the orthorhombic molybdenum trioxide (100)/palmierite-type barium orthovanadate (01-12) interface was studied in r2SCAN+rVV10, where its work of separation equals 0.33 J/m^2, its shortest nearest-neighbour distance across the interface equals 2.57 angstrom and its dipole potential step across the interface equals 0.90 eV.

R32 Ni3Se2(10-11) on P21/c As2Se3(010) was studied in r2SCAN+rVV10 (remark: this method failed a lab check: work of separation), where its work of separation equals 0.54 J/m^2.

the orthorhombic Zr3AlN(010)/pyrite-type palladium diantimonide (110) interface was studied in r2SCAN+rVV10, where its work of separation equals 3.59 J/m^2, its shortest nearest-neighbour distance across the interface equals 2.70 angstrom and its ΔΦ (Zr3AlN relative to PdSb2) equals -0.55 eV.

Within r2SCAN+rVV10, the C-type gadolinium oxide (110)/orthorhombic gadolinium aluminate (001) interface is found to have a work of separation of 2.06 J/m^2, a shortest nearest-neighbour distance across the interface of 2.19 angstrom and a dipole potential step across the interface of -2.26 eV.

Within r2SCAN+rVV10, the tetragonal barium peroxide (001)/cubic aluminum arsenide (100) interface is found to have a work of separation of 1.03 J/m^2, a shortest nearest-neighbour distance across the interface of 1.67 angstrom and a dipole potential step across the interface of -0.79 eV.

Within r2SCAN+rVV10, P42/mnm NiF2(110) on R-3m MgAl2Se4(0001) is found to have a work of separation of 0.27 J/m^2, a shortest nearest-neighbour distance across the interface of 3.00 angstrom and a dipole potential step across the interface of 0.51 eV.

Within r2SCAN+rVV10, the cubic gallium nitride (110)/orthorhombic Ca3SiO(001) interface is found to have a work of separation of 1.49 J/m^2, a shortest nearest-neighbour distance across the interface of 2.30 angstrom and a dipole potential step across the interface of 2.50 eV.

Within r2SCAN+rVV10, Fm-3m ThN(100) on Pm-3m Mg3NF3(100) (remark: this method failed a lab check: work of separation) is found to have a work of separation of 0.95 J/m^2.

Within r2SCAN+rVV10, the hexagonal Ti2AlC(0001)/tetragonal copper tungsten sulfide (001) interface (remark: this method failed a lab check: work of separation) is found to have a work of separation of 2.88 J/m^2.

I-42d CuInSe2(101) on I-42d AgInS2(101) was studied in r2SCAN+rVV10, where its work of separation equals 1.24 J/m^2, its smallest atom-to-atom distance between the two slabs equals 2.28 angstrom and its potential energy step across the interfacial dipole layer equals -0.22 eV.

the cubic strontium selenide (100)/trigonal tellurium(10-10) interface was studied in r2SCAN+rVV10, where its work of separation equals 0.38 J/m^2, its shortest nearest-neighbour distance across the interface equals 3.14 angstrom and its dipole potential step across the interface equals -0.58 eV.

Within r2SCAN+rVV10, the L21 Co2FeSi(111)/hexagonal nickel nitride (0001) interface is found to have a work of separation of 4.47 J/m^2, a shortest nearest-neighbour distance across the interface of 2.26 angstrom and a ΔΦ (Co2FeSi relative to Ni3N) of -0.66 eV.

the hexagonal praseodymium bromide (11-20)/tetragonal InGaSb2(001) [zincblende (100)] interface was studied in r2SCAN+rVV10, where its work of separation equals 0.15 J/m^2, its shortest nearest-neighbour distance across the interface equals 3.52 angstrom and its dipole potential step across the interface equals -0.16 eV.

Within r2SCAN+rVV10, the tetragonal silver gallium sulfide (110)/chalcopyrite magnesium germanium phosphide (110) interface is found to have a work of separation of 1.56 J/m^2, a smallest atom-to-atom distance between the two slabs of 2.31 angstrom and a potential energy step across the interfacial dipole layer of 0.34 eV.

Im-3m Ir3Ge7(100) on Fm-3m Au(100) was studied in r2SCAN+rVV10, where its work of separation equals 2.20 J/m^2, its shortest nearest-neighbour distance across the interface equals 2.60 angstrom and its ΔΦ (Ir3Ge7 relative to Au) equals -0.44 eV.

a Cu3Au(111)/polar orthorhombic hafnia-type hafnium oxide (210) stack was studied in r2SCAN+rVV10 (remark: this method failed a lab check: a work of adhesion's change between two substrates), where its work of separation equals 1.11 J/m^2, its effective work of adhesion min(W_sep, 2γ_metal) equals 1.11 J/m^2 and its equilibrium contact angle equals 108 deg.

Within r2SCAN+rVV10, the CsCl-type HoHg(100)/hexagonal SrAg5(11-21) interface is found to have a work of separation of 2.30 J/m^2, a shortest nearest-neighbour distance across the interface of 2.82 angstrom and a ΔΦ (HoHg relative to SrAg5) of -0.28 eV.

the cubic TiW(110) [bcc (110)]/orthorhombic rubidium pentasulfide (001) interface was studied in r2SCAN+rVV10 (remark: this method failed a lab check: work of separation), where its work of separation equals 3.95 J/m^2.

Within r2SCAN+rVV10, Pnma Cr3C(010) on Pmmn Cu3Al(100) is found to have a work of separation of 4.46 J/m^2, a shortest nearest-neighbour distance across the interface of 2.40 angstrom and a ΔΦ (Cr3C relative to Cu3Al) of -0.51 eV.

Within r2SCAN+rVV10, I-42d CuInS2(110) on I-42d ZnSnP2(110) is found to have a work of separation of 1.60 J/m^2, a smallest atom-to-atom distance between the two slabs of 2.24 angstrom and a potential energy step across the interfacial dipole layer of 0.03 eV.

Cu(111) on Mg2SiO4(100) (olivine structure) was studied in r2SCAN+rVV10 (remark: this method failed a lab check: a work of adhesion's change between two substrates), where its work of separation equals 0.84 J/m^2, its effective work of adhesion min(W_sep, 2γ_metal) equals 0.84 J/m^2 and its equilibrium contact angle equals 123 deg.

Within r2SCAN+rVV10, the tetragonal PaAs2(001)/tetragonal barium orthoplumbate (001) interface (remark: this method failed a lab check: work of separation) is found to have a work of separation of 1.47 J/m^2.

Within r2SCAN+rVV10, an aluminum(111)/hafnium silicate (100) stack (remark: this method failed its lab check) is found to have a work of separation of 0.85 J/m^2, an effective work of adhesion min(W_sep, 2γ_metal) of 0.85 J/m^2 and an equilibrium contact angle of 100 deg.

Within r2SCAN+rVV10, the α-Al(111)/orthorhombic thallium fluoride (100) interface (remark: this method failed a lab check: work of separation) is found to have a work of separation of 0.37 J/m^2.